Calculated properties

r²SCAN with spin-orbit coupling predicts that Au2S2Sr (I41/amd) has a bandgap computed using r2SCAN with SOC of 1.65 eV. r²SCAN with spin-orbit coupling predicts that Zr3Rh2IrBi3 (Imm2) has a bandgap computed using r2SCAN with SOC of 1.14 eV.